DFT results

formula, system, method, remark, result
melt-quenched amorphous InGaZnO4 (quench rate 270 K/ps), "In atom (neighbours O at 2.10, 2.12, 2.14 and 2.14 Å; nearest metal In at 3.13 Å; 2.18 Å from the defect) with the most spin in its sphere at an O vacancy (charge +1; the missing O was bonded to 2 In, 1 Ga and 1 Zn; nearest metals Ga at 1.9 Å, Zn at 2.0 Å, In at 2.2 Å, In at 2.3 Å and Ga at 3.7 Å)", r2SCAN, a learned potential made the glass; it may ionize in a larger cell; this form is never the stable one in HSE06, local s spin magnetization inside the PAW sphere 0.047 electrons; spin-up minus spin-down p occupancy of the atom's PAW sphere 0.018 electrons; d spin density integrated over the atom's PAW sphere 0.004 electrons
amorphous In-Ga-Zn oxide (In:Ga:Zn = 1:1:4), "O atom (neighbours Ga at 1.83 Å (which has 4 O), Ga at 1.85 Å (3 O), Zn at 1.97 Å (4 O); 2.92 Å from the defect) at an O vacancy (charge +1; the missing O was bonded to 1 In, 1 Ga and 2 Zn; nearest metals Ga at 1.8 Å, Zn at 2.0 Å, In at 2.5 Å, Zn at 2.6 Å and Ga at 3.2 Å)", HSE06 on r2SCAN geometries, a learned potential made the glass; this form is never the stable one in HSE06, local s spin magnetization inside the PAW sphere 0.003 electrons; spin-up minus spin-down p occupancy of the atom's PAW sphere 0.056 electrons